Simulation summary

We ran DFT (r2SCAN) on trigonal NpCdBiO₆ in P-31c and found that its ab-plane hole mass is 3.1 mₑ and its effective hole mass along the crystallographic c axis is 0.95 mₑ.

We ran DFT (r2SCAN) on orthorhombic BiTeO₃F in Pca2₁ and found that its effective hole mass along the crystallographic c axis is 2.2 mₑ, its hole effective mass along [010] is 4.4 mₑ and its mh* along a is 7.0 mₑ.

When rhombohedral Na₂SnB₂O₆ in R-3 is calculated with DFT (r2SCAN), the ab-plane hole mass is 3.6 mₑ and the effective hole mass along the crystallographic c axis is 14 mₑ.

We ran r2SCAN+U+rVV10 on monoclinic InMnNaBr₄ in P2₁/m and found that its effective hole mass along the crystallographic c axis is 0.65 mₑ, its hole effective mass along [010] is 2.1 mₑ and its hole effective mass perpendicular to the bc plane is 9.4 mₑ.

We ran r2SCAN+U+rVV10 on CrH2Cl6 in C2/c and found that its hole effective mass mh* at 2° from [001] is 2.5 mₑ, its hole effective mass along [010] is 11 mₑ and its hole eff. mass (2° from bc-plane normal) is 34 mₑ.

When orthorhombic ScZnRbSe₃ in Cmcm is calculated with r2SCAN+rVV10, the mh* along a is 0.23 mₑ, the effective hole mass along the crystallographic c axis is 1.2 mₑ and the hole effective mass along [010] is 4.2 mₑ.

We ran DFT (r2SCAN) on trigonal RhLi₂K₃F₉ in P-3m1 and found that its ab-plane hole mass is 12 mₑ.

We ran DFT (r2SCAN) on tetragonal Rb₂POF₅ in I4mm and found that its ab-plane hole mass is 5.3 mₑ.

We ran r2SCAN+rVV10 on monoclinic Bi₂PmTl₃S₆ in C2/m and found that its hole effective mass mh* at 13° from [001] is 0.77 mₑ, its hole eff. mass (13° from bc-plane normal) is 1.0 mₑ and its hole effective mass along [010] is 1.1 mₑ.

We ran r2SCAN+rVV10 on monoclinic Rb₄N₂Cl₃ in C2/c and found that its effective hole mass along the crystallographic c axis is 19 mₑ, its hole effective mass along [010] is 35 mₑ and its hole effective mass perpendicular to the bc plane is 49 mₑ.

We ran DFT (r2SCAN) on Na4MgTeO6 in C2 and found that its hole band mass in a direction inclined at 9° to [100] is 8.7 mₑ, its hole effective mass along [010] is 32 mₑ and its hole eff. mass (9° from ab-plane normal) is 36 mₑ.

We ran r2SCAN+rVV10 on Tl2PbCl8 in C2/m and found that its hole eff. mass (6° from bc-plane normal) is 1.9 mₑ, its hole effective mass along [010] is 4.5 mₑ and its hole effective mass mh* at 6° from [001] is 12 mₑ.

When hexagonal TlGe₃TaO₉ in P-6c2 is calculated with DFT (r2SCAN), the ab-plane hole mass is 4.5 mₑ and the effective hole mass along the crystallographic c axis is 5.2 mₑ.

We ran DFT (r2SCAN) on tetragonal ThCe₄O₁₀ in I4/m and found that its ab-plane hole mass is 1.9 mₑ and its effective hole mass along the crystallographic c axis is 1.4 mₑ.

We ran r2SCAN+rVV10 on orthorhombic C₄H₁₀O₂SSn in Pnma and found that its hole effective mass along [010] is 1.6 mₑ and its effective hole mass along the crystallographic c axis is 6.6 mₑ.

We ran r2SCAN+rVV10 on tetragonal FrI₂F in P4/mmm and found that its ab-plane hole mass is 1.2 mₑ and its effective hole mass along the crystallographic c axis is 2.0 mₑ.